First-principles data

* MgO (Fm-3m), N on O's site next to N on O's site, charge +3, spin 1/2, about C2v symmetry, nucleus: Mg with 5 O at 1.97 to 2.13 Å and 1 N at 2.17 Å, 2.17 Å from the atom with the most spin, mean of 2 alike: PBEsol on HSE06 geometries quadrupole coupling eQVzz/h of ²⁵Mg 1.55 MHz, net spin on the atom (in its Voronoi cell) 0.023 electrons